Calculated properties

Formula	System	Theory	Nearest-neighbor Er-S distance (charge state +2) [angstrom]	Er displacement from the ideal lattice site, charge state +2 [angstrom]	Nearest-neighbor Er-S distance (charge state 0) [angstrom]	Er displacement from the ideal lattice site, charge state 0 [angstrom]	Nearest-neighbor Er-S distance (charge state -2) [angstrom]	Er displacement from the ideal lattice site, charge state -2 [angstrom]
stibnite antimony sulfide	Er on the Sb site, on the 4c site with 5 S neighbours at a mean 2.70 Å	hybrid DFT (HSE06)	2.68	0.88	2.74	0.43	2.74	0.43